{"compound": "ZnTlLiBr4", "space_group": "P21/m", "method": "HSE06", "calculated band gap [eV]": 4.67}
{"compound": "CuPt2Mg4", "space_group": "R-3m", "method": "r2SCAN", "states at Fermi level with spin-orbit coupling [per eV per atom]": 0.33, "cohesive energy with spin-orbit coupling [eV/atom]": 3.59}
{"compound": "NbWMn4", "space_group": "P-3m1", "method": "r2SCAN", "states at Fermi level with spin-orbit coupling [per eV per atom]": 0.70, "cohesive energy with spin-orbit coupling [eV/atom]": 4.44}
{"compound": "AlMo4Nb5", "space_group": "P4/mmm", "method": "r2SCAN", "absorption of a small sphere in water (400 to 700 nm) [μm²/μm³]": 11, "absorption of a small sphere in water (700 to 1350 nm) [μm²/μm³]": 3.3}